First-principles data

We ran PBEsol on the solute Cd on the (111) surface of Pd [Fm-3m] (unreconstructed, with the A step (close-packed, with a square microfacet), on the vicinal (557) surface with terraces 13.4 Å wide, one Cd per 8.2 Å of step, with Cd in place of a top-layer Pd atom in the terrace's middle) (remark: converged only to about 0.04 eV) and found that its work function minus that of the bare surface is -0.06 eV. When adsorbed F* on the (111) facet of Cu [Fm-3m] (step-bound F* with 2 Cu of the edge row in its first shell, 1 F* per 7.6 Å of close-packed B step (triangular microfacet), unreconstructed vicinal (332), 11.7 Å terraces) is calculated with PBEsol (remark: converged only to about 0.04 eV), the work function minus that of the bare surface is 0.49 eV. We ran PBEsol on the Mo solute atom at the (0001) surface of Ru [P6_3/mmc] (non-reconstructed (01-19) vicinal with terraces of mean width 10.5 Å bounded alternately by A and B steps, Mo dopant on Ru sites in the edge row of the close-packed A step (square-faceted riser), line density 1 per 8.1 Å of step) (remark: converged only to about 0.04 eV) and found that its work function minus that of the bare surface is -0.04 eV. When the Co solute atom at the (110) surface of Mo [Im-3m] (unreconstructed vicinal (5 4 -1) surface, steps along [1-11], terrace width 11.5 Å, one Co per 8.1 Å of step length, Co adatom attached to the step) is calculated with PBEsol (remark: converged only to about 0.04 eV), the work function minus that of the bare surface is 0.03 eV. We ran PBEsol on adsorbed H* on the (111) facet of Pt [Fm-3m] (fcc-hollow adsorption of H midway between close-packed steps (type B, triangular microfacet), 3-fold coordinated by terrace Pt, H–H spacing 8.3 Å in the step direction, unreconstructed vicinal (332) with 12.8 Å terraces) (remark: converged only to about 0.04 eV) and found that its work function minus that of the bare surface is -0.02 eV. We ran PBEsol on adsorbed S* on the (111) facet of Ni [Fm-3m] (unreconstructed (557) vicinal, 12.0 Å wide terraces bounded by close-packed A steps (square microfacets), S in mid-terrace hcp hollows with 3 bonds to terrace Ni, adsorbates 7.3 Å apart parallel to the steps) (remark: converged only to about 0.04 eV) and found that its work function minus that of the bare surface is 0.03 eV. When adsorbed S* on the (111) facet of Ag [Fm-3m] (S adsorbed in the fcc site at the terrace center, coordinated to 3 terrace Ag atoms, on unreconstructed stepped (557) with 14.1 Å terraces and close-packed, square-microfacet A steps, one S every 8.6 Å along the step direction) is calculated with PBEsol (remark: converged only to about 0.04 eV), the work function minus that of the bare surface is 0.26 eV. We ran PBEsol on adsorbed O* on the (111) facet of Rh [Fm-3m] (O adsorbed in the fcc site at the terrace center, coordinated to 3 terrace Rh atoms, on unreconstructed stepped (557) with 13.1 Å terraces and close-packed, square-microfacet A steps, one O every 8.0 Å along the step direction) (remark: converged only to about 0.04 eV) and found that its work function minus that of the bare surface is 0.14 eV.